Calculated properties

compound  symmetry  system  functional  work function Φ [eV]
Ir3Rh  I4/mmm  (100) surface, 5.7 Å film  PBEsol  5.42